According to DFT-HSE06, the •Si≡C3 defect near the SiO2/4H-SiC(1-100) interface (0.4 Å on the 4H-SiC side of interface 2) (remark: one site in one model; a nearby site is lower; a lower state of another sort isn't counted; this method failed its lab check) has a vertical level above valence band of 4H-SiC (charge 0 to -1) of 3.42 eV, a relaxation energy after the vertical transition (charge 0 to -1) of 0.55 eV, a vertical level above valence band of 4H-SiC (charge -1 to 0) of 2.06 eV, a relaxation energy after the vertical transition (charge -1 to 0) of 0.81 eV and a mass-weighted displacement ΔQ between the charge states (0/-1) of 1.8 amu^½ Å.